tetragonal (P42/nmc) HfO2 with La on 6.25% of the cation sites, compensating vacancies on 1.56% of the O sites and uncompensated vacancies on 1.56% of the O sites, stress-free, one quasi-random Hf30La2O62 cell
functional: r²SCAN+rVV10
remark: this method missed its lab check; the tetragonal cell is distorted, and is tetragonal only on average
total energy relative to the ferroelectric orthorhombic phase (Pca21): 33.1 meV per formula unit

antipolar orthorhombic (Pbca) ZrO2 with N on 1.56% of the anion sites and Cl on 1.56% of the anion sites, stress-free, Zr32O62NCl cell
functional: r²SCAN+rVV10
remark: not checked against measurements
total energy relative to the ferroelectric orthorhombic phase (Pca21): -14.2 meV per formula unit

antipolar orthorhombic (Pbca) Hf0.5Zr0.5O2 with Si on 3.12% of the cation sites and Ce on 3.12% of the cation sites, stress-free, one quasi-random Hf15Zr15SiCeO64 cell
functional: r2SCAN meta-GGA
remark: not checked against measurements
total energy relative to the ferroelectric orthorhombic phase (Pca21): 7.9 meV per formula unit

monoclinic P21/c phase of HfO<sub>2</sub> with 6.25% of its cations replaced by Sr, one adjacent cation plane after another along the c axis of the polar phase, and 3.12% of its O atoms removed for charge neutrality, fully relaxed Hf<sub>30</sub>Sr<sub>2</sub>O<sub>62</sub> supercell
functional: HSE06 on r²SCAN+rVV10 geometries
remark: not checked against measurements
total energy relative to the ferroelectric orthorhombic phase (Pca21): -59.2 meV per formula unit

antipolar o-HfO<sub>2</sub> (Pbca) with 12.5% Ho cation substitution compensated by 3.12% vacancies on the O sublattice, stress-free, Hf<sub>28</sub>Ho<sub>4</sub>O<sub>62</sub> SQS supercell, one configuration
functional: r2SCAN meta-GGA
remark: not checked against measurements
total energy relative to the ferroelectric orthorhombic phase (Pca21): -3.0 meV per formula unit

monoclinic (P21/c) HfO<sub>2</sub> with N on 1.56% of the anion sites and F on 1.56% of the anion sites, fully relaxed Hf<sub>32</sub>O<sub>62</sub>NF supercell
functional: GGA-PBEsol
remark: not checked against measurements
total energy relative to the ferroelectric orthorhombic phase (Pca21): -63.8 meV per formula unit

t-phase Hf<sub>0.25</sub>Zr<sub>0.75</sub>O<sub>2</sub> (P42/nmc) with 6.25% Ca (cation-site basis) and 3.12% compensating O vacancies (O-site basis), stress-free, Zr<sub>23</sub>Hf<sub>7</sub>Ca<sub>2</sub>O<sub>62</sub> SQS supercell, one configuration
functional: HSE06 on r²SCAN+rVV10 geometries
remark: the same calculation in r2SCAN+rVV10 missed its lab check; the tetragonal cell is distorted, and is tetragonal only on average
total energy relative to the ferroelectric orthorhombic phase (Pca21): -23.1 meV per formula unit

magnesium-doped monoclinic HfO<sub>2</sub>, S.G. P21/c, 3.12% cation-site doping, O-site vacancies 1.56% compensating and 1.56% uncompensated, stress-free, Hf<sub>31</sub>MgO<sub>62</sub> SQS supercell, one configuration
functional: HSE06 on r²SCAN+rVV10 geometries
remark: not checked against measurements
total energy relative to the ferroelectric orthorhombic phase (Pca21): -62.3 meV per formula unit

Zn/W co-substituted ZrO<sub>2</sub> (monoclinic, P21/c) with cation fractions of 3.12% and 3.12%, respectively, stress-free, Zr<sub>30</sub>ZnWO<sub>64</sub> SQS supercell, one configuration
functional: DFT-LDA
remark: not checked against measurements
total energy relative to the ferroelectric orthorhombic phase (Pca21): -36.5 meV per formula unit

non-polar orthorhombic (Pbcn) HfO2 with S on 3.12% of the anion sites, stress-free, Hf32O62S2 cell
functional: HSE06 on r²SCAN+rVV10 geometries
remark: not checked against measurements
total energy relative to the ferroelectric orthorhombic phase (Pca21): -37.6 meV per formula unit

antipolar orthorhombic (Pbca) Hf0.5Zr0.5O2 with Al on 6.25% of the cation sites and H on 3.12% of the anion sites, stress-free, one quasi-random Hf15Zr15Al2O62H2 cell
functional: DFT-LDA
remark: not checked against measurements
total energy relative to the ferroelectric orthorhombic phase (Pca21): -5.6 meV per formula unit

non-polar orthorhombic (Pbcn) HfO2 with Se on 1.56% of the anion sites, fully relaxed Hf<sub>32</sub>O<sub>63</sub>Se supercell
functional: GGA-PBEsol
remark: not checked against measurements
total energy relative to the ferroelectric orthorhombic phase (Pca21): 39.7 meV per formula unit

Pbca HfO<sub>2</sub> with 12.5% Y on the cation sublattice, charge-compensating vacancies on 3.12% of O sites and plane-by-plane dopant filling of adjacent cation planes perpendicular to the polar phase's b axis, fully relaxed Hf<sub>28</sub>Y<sub>4</sub>O<sub>62</sub> supercell
functional: HSE06 on r²SCAN+rVV10 geometries
remark: not checked against measurements
total energy relative to the ferroelectric orthorhombic phase (Pca21): 1.3 meV per formula unit

t-phase Hf<sub>0.5</sub>Zr<sub>0.5</sub>O<sub>2</sub> (P42/nmc) with 6.25% Pr (cation-site basis) and 1.56% compensating O vacancies (O-site basis), stress-free, Hf<sub>15</sub>Zr<sub>15</sub>Pr<sub>2</sub>O<sub>63</sub> SQS supercell, one configuration
functional: GGA-PBEsol
remark: the same calculation in r2SCAN+rVV10 missed its lab check; the tetragonal cell is distorted, and is tetragonal only on average
total energy relative to the ferroelectric orthorhombic phase (Pca21): 16.8 meV per formula unit

Ba/W co-substituted HfO<sub>2</sub> (monoclinic, P21/c) with cation fractions of 3.12% and 3.12%, respectively, stress-free, Hf<sub>30</sub>BaWO<sub>64</sub> SQS supercell, one configuration
functional: DFT-LDA
remark: not checked against measurements
total energy relative to the ferroelectric orthorhombic phase (Pca21): -38.0 meV per formula unit

(Y, P)-codoped t-HfO<sub>2</sub> (P42/nmc) with dopants on 3.12% and 3.12% of cation sites, respectively, stress-free, Hf<sub>30</sub>YPO<sub>64</sub> SQS supercell, one configuration
functional: r²SCAN+rVV10
remark: this method missed its lab check
total energy relative to the ferroelectric orthorhombic phase (Pca21): -11.3 meV per formula unit